Computed values

4H-silicon carbide, complex formed by a substitutional B impurity at the C site and Si on the C site, 4H polytype, charge 0, spin 1/2, on the quasi-cubic site of C and the quasi-cubic site of C, about C1 symmetry, nucleus: Si with 4 Si at 2.16 to 2.20 Å, part of the defect, 2.95 Å from the atom with the most spin; HSE06 (remark: the isotropic part lacks core polarization); isotropic ²⁹Si hyperfine parameter A_iso -41.9 MHz; ²⁹Si dipolar hyperfine coupling T (A∥ = a_iso + 2T) -30.4 MHz